Within r²SCAN, Pt7In3 (space group C2/m) (at 10 GPa) is found to have a maximum distance from Pt to its first-shell neighbors of 2.897 Å and a volume change of -4.288 %. C6H10Cl4N4Pt (space group P-1) (at 1.5 GPa) was studied in HSE06+D3, where its maximum distance from Pt to its first-shell neighbors equals 2.295 Å and its volume change equals -9.098 %. Within r²SCAN, PtAg3Cu4 (space group Pmm2, No. 25) is found to have a maximum distance from Pt to its first-shell neighbors of 2.841 Å.